First-principles data

boron nitride in No. 187
functional: rev-vdW-DF2
lowest optical phonon at the zone centre (negative if imaginary): 48.79 cm⁻¹

beta-silicon nitride in No. 176, -3% uniaxial strain along [1-100]
functional: PBE
lowest optical phonon at the zone centre (negative if imaginary): 165.7 cm⁻¹

InBP2 in No. 156
functional: r²SCAN
lowest optical phonon at the zone centre (negative if imaginary): 89.20 cm⁻¹

B1 aluminum nitride, -4.5% biaxial strain in the (110) plane
functional: CHGNet 0.3.0 (machine-learned potential)
lowest optical phonon at the zone centre (negative if imaginary): 209.4 cm⁻¹